{"compound": "reaction [Co(OH)3(H2O)]⁻(aq) ⇌ [Co(OH)4]²⁻(aq) + H⁺(aq)", "method": "ωB97M-V/SMD//B3LYP-D4 with no outer waters and a literature proton hydration energy", "remark": "this method missed its lab check; the method's mean absolute error on like measurements is 4.1 log units", "acid dissociation constant (pKa) at 25 °C": 15.3, "standard reaction free energy ΔG° at 25 °C [kJ/mol]": 87.4}
{"compound": "H⁺ release from C4H4O4 forming C4H3O4⁻ in aqueous medium", "system": "ligand, in any protonation state: maleate", "method": "ωB97M-V/SMD//B3LYP-D4 with 12 explicit outer waters plus a DLPNO-CCSD(T) correction found without them", "remark": "the method's mean absolute error on like measurements is 1.0 log units", "acid dissociation constant (pKa) at 25 °C": 2.8}
{"compound": "conversion of aqueous [ZrF(OH)(H2O)6]²⁺ to [ZrF(OH)2(H2O)4]⁺ and H⁺ accompanied by loss of one H2O", "method": "r2SCAN-D4/SMD//B3LYP-D4 with no outer waters and a literature proton hydration energy", "remark": "the same calculation in ωB97M-V/SMD missed its lab check; the method's mean absolute error on like measurements is 4.0 log units", "acid dissociation constant (pKa) at 25 °C": -1.9}
{"compound": "the aqueous equilibrium C2H3O2S⁻ ⇌ C2H2O2S²⁻ + H⁺", "system": "ligand, in any protonation state: thioglycolate", "method": "r2SCAN-D4/SMD//B3LYP-D4 with 12 explicit outer waters", "remark": "the method's mean absolute error on like measurements is 2.0 log units", "acid dissociation constant (pKa) at 25 °C": 6.0}
{"compound": "reaction [Ti(H3SiO4)(OH)3(H2O)2] ⇌ [TiO(H3SiO4)(OH)2]⁻ + 2 H2O + H⁺ in aqueous solution", "system": "ligand, in any protonation state: silicate", "method": "r2SCAN-D4/SMD//B3LYP-D4 with 12 explicit outer waters", "remark": "the same calculation in ωB97M-V/SMD missed its lab check; the method's mean absolute error on like measurements is 2.6 log units", "acid dissociation constant (pKa) at 25 °C": 4.0}
{"compound": "formation of the [Ni(OH)3(H2O)3]⁻ anion by H⁺ release from aqueous [Ni(OH)2(H2O)4]", "method": "PBE0-D3(BJ)/SMD//B3LYP-D4 with no outer waters and a literature proton hydration energy", "remark": "the same calculation in ωB97M-V/SMD missed its lab check; the method's mean absolute error on like measurements is 4.1 log units", "acid dissociation constant (pKa) at 25 °C": 17.0}
{"compound": "[VCl(H2O)5]²⁺(aq) ⇌ [VCl(OH)(H2O)4]⁺(aq) + H⁺(aq)", "method": "PBE0-D3(BJ)/SMD//B3LYP-D4 with 12 explicit outer waters", "remark": "the same calculation in ωB97M-V/SMD missed its lab check; the method's mean absolute error on like measurements is 2.2 log units", "acid dissociation constant (pKa) at 25 °C": 0.1}
{"compound": "H⁺ release from C4H6O5 forming C4H5O5⁻ in aqueous medium", "system": "ligand, in any protonation state: L-malate", "method": "PBE0-D3(BJ)/SMD//B3LYP-D4 with 12 explicit outer waters", "remark": "the method's mean absolute error on like measurements is 1.6 log units", "acid dissociation constant (pKa) at 25 °C": 4.3}
{"compound": "[Au(OH)(H2O)3]²⁺(aq) ⇌ [Au(OH)2(H2O)2]⁺(aq) + H⁺(aq)", "method": "PBE0-D3(BJ)/SMD//B3LYP-D4 with no outer waters and a literature proton hydration energy", "remark": "the same calculation in ωB97M-V/SMD missed its lab check; the method's mean absolute error on like measurements is 4.1 log units", "acid dissociation constant (pKa) at 25 °C": -10.2}
{"compound": "the aqueous equilibrium [Al(C6H5O2)(H2O)4]²⁺ ⇌ [Al(C6H4O2)(H2O)4]⁺ + H⁺", "system": "ligand, in any protonation state: catecholate", "method": "r2SCAN-D4/SMD//B3LYP-D4 with 12 explicit outer waters", "remark": "the same calculation in ωB97M-V/SMD missed its lab check; the method's mean absolute error on like measurements is 2.6 log units", "acid dissociation constant (pKa) at 25 °C": -1.3}
{"compound": "dissociation step [Ni(C6H5O2)(H2O)4]⁺ = [Ni(C6H4O2)(H2O)4] + H⁺ (aqueous)", "system": "ligand, in any protonation state: catecholate", "method": "LC-ωPBE-D3(BJ)/SMD//B3LYP-D4 with no outer waters and a literature proton hydration energy", "remark": "the same calculation in ωB97M-V/SMD missed its lab check; the method's mean absolute error on like measurements is 4.1 log units; a structure keeps a stray imaginary mode", "acid dissociation constant (pKa) at 25 °C": 7.8}
{"compound": "reaction [Ce(OH)(H2O)8]²⁺ ⇌ [Ce(OH)2(H2O)5]⁺ + 2 H2O + H⁺ in aqueous solution", "method": "r2SCAN-D4/SMD//B3LYP-D4 with 12 explicit outer waters", "remark": "the same calculation in ωB97M-V/SMD missed its lab check; the method's mean absolute error on like measurements is 2.6 log units; Ce's f orbital was held fixed, which can move it by several kJ/mol", "acid dissociation constant (pKa) at 25 °C": 5.6}
{"compound": "acid dissociation [Cu(C2H7O7P2)(H2O)4]⁺(aq) ⇌ [Cu(C2H6O7P2)(H2O)3](aq) + H2O + H⁺(aq)", "system": "ligand, in any protonation state: 1-hydroxyethane-1,1-diphosphonate", "method": "PBE0-D3(BJ)/SMD//B3LYP-D4 with 12 explicit outer waters", "remark": "the same calculation in ωB97M-V/SMD missed its lab check; the method's mean absolute error on like measurements is 2.2 log units; a structure keeps a stray imaginary mode", "acid dissociation constant (pKa) at 25 °C": -2.8}
{"compound": "[FeCl(H2O)5]²⁺(aq) ⇌ [FeCl(OH)(H2O)4]⁺(aq) + H⁺(aq)", "method": "r2SCAN-D4/SMD//B3LYP-D4 with no outer waters and a literature proton hydration energy", "remark": "the same calculation in ωB97M-V/SMD missed its lab check; the method's mean absolute error on like measurements is 4.0 log units", "acid dissociation constant (pKa) at 25 °C": -3.8}
{"compound": "the aqueous equilibrium [AsO(OH)3] ⇌ [AsO2(OH)2]⁻ + H⁺", "method": "PBE0-D3(BJ)/SMD//B3LYP-D4 with no outer waters and a literature proton hydration energy", "remark": "the same calculation in ωB97M-V/SMD missed its lab check; the method's mean absolute error on like measurements is 4.1 log units", "acid dissociation constant (pKa) at 25 °C": 5.6}
{"compound": "the aqueous equilibrium C6H16NO3⁺ ⇌ C6H15NO3 + H⁺", "system": "ligand, in any protonation state: triethanolamine", "method": "ωB97M-V/C-PCM//B3LYP-D4 with no outer waters and a literature proton hydration energy", "remark": "the same calculation in ωB97M-V/SMD missed its lab check", "acid dissociation constant (pKa) at 25 °C": 6.2}
{"compound": "acid dissociation [CdCl(H2O)5]⁺(aq) ⇌ [CdCl(OH)(H2O)3](aq) + H2O + H⁺(aq)", "method": "LC-ωPBE-D3(BJ)/SMD//B3LYP-D4 with no outer waters and a literature proton hydration energy", "remark": "the same calculation in ωB97M-V/SMD missed its lab check; the method's mean absolute error on like measurements is 4.1 log units", "acid dissociation constant (pKa) at 25 °C": 11.2}
{"compound": "formation of the [WO2(C6H6O7)(OH)]⁻ anion by H⁺ release from aqueous [WO(C6H6O7)(OH)2]", "system": "ligand, in any protonation state: citrate", "method": "r2SCAN-D4/SMD//B3LYP-D4 with 12 explicit outer waters", "remark": "the same calculation in ωB97M-V/SMD missed its lab check; the method's mean absolute error on like measurements is 2.6 log units", "acid dissociation constant (pKa) at 25 °C": -1.0}
{"compound": "the aqueous equilibrium [SiF2(OH)3]⁻ ⇌ [SiO2F2]²⁻ + H2O + H⁺", "method": "r2SCAN-D4/SMD//B3LYP-D4 with no outer waters and a literature proton hydration energy", "remark": "the same calculation in ωB97M-V/SMD missed its lab check; the method's mean absolute error on like measurements is 4.0 log units", "acid dissociation constant (pKa) at 25 °C": 25.5}
{"compound": "[AuCl(H2O)3]²⁺(aq) ⇌ [AuCl(OH)(H2O)2]⁺(aq) + H⁺(aq)", "method": "PBE0-D3(BJ)/SMD//B3LYP-D4 with 12 explicit outer waters", "remark": "the same calculation in ωB97M-V/SMD missed its lab check; the method's mean absolute error on like measurements is 2.2 log units", "acid dissociation constant (pKa) at 25 °C": -3.0}
{"compound": "deprotonation of aqueous C4H5O5⁻ to give C4H4O5²⁻ and H⁺", "system": "ligand, in any protonation state: L-malate", "method": "ωB97M-V/SMD//B3LYP-D4 with 12 explicit outer waters", "remark": "the method's mean absolute error on like measurements is 1.1 log units", "acid dissociation constant (pKa) at 25 °C": 3.4, "standard reaction free energy ΔG° at 25 °C [kJ/mol]": 19.5}
{"compound": "the aqueous equilibrium [WO2Cl2(H2O)2] ⇌ [WO2Cl2(OH)(H2O)]⁻ + H⁺", "method": "r2SCAN-D4/SMD//B3LYP-D4 with no outer waters and a literature proton hydration energy", "remark": "the same calculation in ωB97M-V/SMD missed its lab check; the method's mean absolute error on like measurements is 4.0 log units", "acid dissociation constant (pKa) at 25 °C": -3.1}
{"compound": "proton dissociation step [Au(NH3)3(H2O)]^3+ <=> [Au(NH3)3(OH)]^2+ + H^+ in water", "method": "ωB97M-V/C-PCM//B3LYP-D4 with no outer waters and a literature proton hydration energy", "remark": "the same calculation in ωB97M-V/SMD missed its lab check", "acid dissociation constant (pKa) at 25 °C": -18.0}
{"compound": "acid ionization C2H5N4⁺(aq) ⇌ H⁺(aq) + C2H4N4(aq)", "system": "ligand, in any protonation state: 3-amino-1,2,4-triazole", "method": "PBE0-D3(BJ)/SMD//B3LYP-D4 with no outer waters and a literature proton hydration energy", "remark": "the same calculation in ωB97M-V/SMD missed its lab check; the method's mean absolute error on like measurements is 3.8 log units", "acid dissociation constant (pKa) at 25 °C": 5.2}